Ru (ruthenium) (space group #194), interstitial-substitutional H-S pair (S on the Ru site), 96-site cell, 2.42 Å separation, no common host neighbours, H with 5 Ru neighbours by r2SCAN → excess relaxation volume of the pair over the two separated defects combined 0.5 Å^3, maximum host-atom displacement 0.14 Å, QTAIM atomic charge q(H) -0.21 e, minimum H-Ru distance 1.90 Å, QTAIM atomic charge q(S) -0.50 e, minimum S-Ru distance 2.22 Å
pristine cobalt (0001) substrate, surface Co atom (bonded to 9 Co, and to S of the adsorbate; 0.1 Å above the adsorbate-free surface's top heavy atom) beside intact adsorbed thiophene, 1.19 nm⁻² coverage by RPBE ΔSCF on r2SCAN+rVV10 geometries (remark: its lab check passed, but had no case like this; its calibration, in a metal, may not carry over; at best metastable, as a reacted form is lower; about the mean of a spin-split line) → Co 2p3/2 binding energy (referenced to the Fermi level, calibrated to one measured line) 778.19 eV
BH3 adsorbed on Mo(110) precovered with 2.3 (Cp) per nm², 1.75 nm² cell by rev-vdW-DF2 (remark: this method missed its lab check on clean surfaces; the clean surface's cell may differ in width) → ΔΔE_ads vs. clean surface (positive = weaker binding) -0.19 eV
gaseous Sc(SiH2Cl)Cp2 by ωB97X-D3(BJ) → dipole moment 2.18 D